Calculated properties

| Formula | Symmetry | Case | Functional | Remark | Result |
|---|---|---|---|---|---|
| (110) zincblende Si₀.₅Ge₀.₅ surface | - | 7.9 Å film, hydrogen-capped | HSE06 hybrid DFT | - | calculated minimum direct band gap 1.900 eV |
| WSeTe | Pnnm | atomically thin sheet, 2 layers | rev-vdW-DF2 | - | CBM depth below vacuum 3.85 eV |
| PdKCsBr₄ | Pmmm | neutral Pd monovacancy (V(Pd)), 28-atom cell, from the pure elements | DFT (PBE) | - | formation enthalpy 2.61 eV |
| ReThB₄ | Cmmm | - | optB86b-vdW | - | average DOS within approximately ±0.4 eV of the Fermi level 0.270 states/eV per atom |
| PbB2GeO6 | R-3 | Zn substituting for B, 1 in 8 | AM05 | doubtful: it includes the strain energy of another functional's geometry | substitutional energy 4.89 eV |
| (100) gamma-Nb₄N₃ surface | - | 4.4 Å film | DFT (PBEsol) | - | average nearest-neighbor distance 2.132 Å; film thickness t from the outermost nuclear positions 2.563 Å; closest atom–atom distance 2.111 Å |
| Hf2SSe2Te | P3m1 | I substituting for Se (site 2 of 2), 25% I | r²SCAN+D3(BJ)-ATM | - | average DOS within approximately ±0.4 eV of the Fermi level 0.244 states/eV per atom |
| ordered GaSe₀.₂₅S₀.₇₅ | P3m1 | - | PBE+D3(BJ) | - | calculated largest eigenvalue gap in the neighborhood of the Fermi level 1.337 eV; calculated energy gap between occupied and unoccupied states 1.337 eV |